1. oxygen vacancy defect in an amorphous HfO<sub>2</sub> capacitor with top and bottom TiN(111) electrodes and 5.2 more oxygen atoms per nm², 1.6 Å from the electrode's outer plane at interface 2, at a site bonded to 3 Hf + 3 Ti, 8.6×10¹³ per cm²: DFT (PBEsol) (remark: one site in one model; the oxide holds a little charge at the Fermi level; only its sign was checked against measurements) shift of the electron barrier (positive if the effective work function rises) -0.12 eV